{"formula": "180° (010) wall between ferroelectric domains of Pca21 orthorhombic ZrO₂", "case": "with the tetragonal pattern kept and the polar layers in register, at +2% biaxial strain across the polar axis", "xc": "r2SCAN", "remark": "not checked against measurements", "domain-wall energy [mJ/m²]": 210.8, "change in polarization across the wall, with oxygen staying in its cation tetrahedron [μC/cm²]": 84.7}
{"formula": "the 180° domain wall on (010) in polar orthorhombic (Pca21) HfO2", "case": "with the tetragonal pattern kept and the polar layers in register, at +1% biaxial strain across the polar axis", "xc": "r²SCAN+rVV10", "remark": "not checked against measurements", "domain-wall energy [mJ/m²]": 370.2, "Eb for whole-wall migration by one step, oxygen staying within its cation tetrahedron [mJ/m²]": 95.4, "E_crit for rigid DW motion (0 K, O remaining in its cation tetrahedron) [MV/cm]": 5.5, "change in polarization across the wall, with oxygen staying in its cation tetrahedron [μC/cm²]": 101.3, "expansion normal to the domain wall [pm]": 9}
{"formula": "180° (010) wall between ferroelectric domains of Pca21 orthorhombic Hf₀.₅Zr₀.₅O₂", "case": "with the tetragonal pattern kept and the polar layers in register, cations ordered in planes that alternate along c, at -3% biaxial strain across the polar axis", "xc": "PBEsol", "remark": "not checked against measurements", "domain-wall energy [mJ/m²]": 403.8, "Eb for whole-wall migration by one step, oxygen staying within its cation tetrahedron [mJ/m²]": 51.9, "change in polarization across the wall, with oxygen staying in its cation tetrahedron [μC/cm²]": 127.9}
{"formula": "180° domain wall on the (112̄0) plane in wurtzite AlN", "case": "the armchair inversion boundary, at -2% biaxial strain across the polar axis", "xc": "HSE06 on r²SCAN+rVV10 geometries", "remark": "not checked against measurements", "domain-wall energy [mJ/m²]": 319, "energy barrier for domain-wall motion by one step, per unit area [mJ/m²]": 369.9}